DFT results

Ca6LiNa2N3Se3 (C2/m)
functional: r2SCAN+D4
remark: doubtful: it includes the strain energy of another functional's geometry
LiCa2NSe–NaCa2NSe mixing energy (P4/mmm endmembers as reference): -2.354 meV atom⁻¹